DFT results

Formula, Symmetry, Case, Theory, Remark, Total spin moment per cell [μB], Maximum local spin moment [μB]
CaCH2O3Cl, C2/m, "Se substituting for Cl, 1 in 4", r²SCAN, -, 1, 0.510
BiSbTe3, -, "substitutional Sn impurity at the Bi site (Sn_Bi) in a sheet, 1/4 substitution", GGA-PBEsol, "doubtful: the moment doesn't fit the electron count, so bands are partly filled on this k-mesh", 0.764, 0.099